r²SCAN gives BaSrSTe (R3m) (remark: without LO-TO splitting) a top optical phonon of 182 cm⁻¹.
PET-OMAD-S (machine-learned potential) predicts that AgCuIn2Se4 (I-4) (+4.5% shear strain between [001] and [100]) has an energy relative to the unstrained cell of 3.749 meV/atom and a shear stress of 1.053 GPa.